Simulation summary

[r2SCAN on r2SCAN+rVV10 geometries] monoclinic HfO2(001) hydroxylated to 7.6 bridged OH groups/nm², Cl atom (in Cl3Hf; bonded to Hf, and to Hf of the surface; accepting an H bond from O) of the adsorbed product of the step O-H* + HfCl4 → O-HfCl3* + HCl, areal coverage of 0.95 per square nanometer (remark: the product may have lower forms): ground-state Bader charge of Cl = -0.66 e, net Bader charge of the core-ionized chlorine atom, core-hole charge included = 0.05 e, adsorbate's uptake of Bader electrons in response to core ionisation (overstates the charge transfer) = 0.20
[harmonic transition-state theory on RPBE//rev-vdW-DF2] surface dissociation step HfHNCl* + * → HfNCl* + H* on Hf/N-terminated HfN(100) (remark: the program warned about an electronic state): log10 of the forward rate coefficient in s⁻¹ at 200 °C = 2.0, log10 of the forward rate coefficient in s⁻¹ at 300 °C = 4.1, log10 of the forward rate coefficient in s⁻¹ at 400 °C = 5.5, log10 kb (s⁻¹ per site, unit coverages) at 300 °C = 8.3
[HSE06 on r2SCAN+rVV10 geometries] wurtzite AlN alloyed with In at 41.7% of the cation sites, stress-free, one Al28In20N48 SQS, most favourable unconstrained ferroelectric reversal path identified in a cell of 48 f.u. (remark: not checked against measurements): ferroelectric switching barrier = 86.8 meV per formula unit
[DFT-HSE06] silicon, substitutional gold, charge +1, spin 1, about Cs symmetry, nucleus: Si with 3 Si at 2.33 to 2.38 Å and 1 Au at 2.44 Å, 2.44 Å from the atom with the most spin, mean of 2 alike (remark: the ground state is unsure; the isotropic part lacks core polarization): A_iso(²⁹Si) = -32.1 MHz, anisotropic ²⁹Si hyperfine constant b (A∥ = a + 2b) = -13.8 MHz
[DFT-r2SCAN] amorphous In-Ga-Zn oxide (In:Ga:Zn = 2:3:1), In atom (neighbours O at 2.09, 2.12, 2.13, 2.21 and 2.48 Å; nearest metal Zn at 3.19 Å; 2.52 Å from the defect) at interstitial H (charge 0; as H on metal; nearest metals Zn at 1.8 Å, Ga at 2.2 Å, In at 2.5 Å, Ga at 3.2 Å and Ga at 3.4 Å) (remark: a learned potential made the glass; the structure isn't a minimum in HSE06; this form is never the stable one in HSE06): s-projected atomic spin population (PAW sphere) = -0.004 electrons, p spin population ρp inside the atom's PAW sphere = -0.005 electrons, d component of the site-projected spin magnetisation (PAW sphere) = 0.000 electrons
[HSE06 ΔSCF on r2SCAN geometries] IGZO [P2/m, monoclinic], pair made of lithium at the zinc position and aluminum at the zinc position, Ga and Zn ordered in rows, charge 0, atom: Al with 5 O at 1.80 to 2.08 Å, part of the defect (remark: such values missed their lab check, which had only other elements): Al 2p BE shift referenced to the aluminum-on-gallium defect with charge 0 = 0.22 eV
[ωB97M-V//ωB97X-D3(BJ)] gas-phase reaction AuCl3⁻ → AuCl2⁻ + Cl (remark: not checked against measurements): D(0 K) = 1.35 eV
[DFT-r2SCAN] PdAl2 [Fm-3m] (remark: not checked against measurements): specific Sharvin conductance, (001) plane = 0.963 ×10¹⁵ S/m², specific Sharvin conductance, (110) plane = 0.924 ×10¹⁵ S/m², specific Sharvin conductance, (111) plane = 0.974 ×10¹⁵ S/m², ⟨G/A⟩ in the ballistic limit, averaged over all plane normals = 0.954 ×10¹⁵ S/m²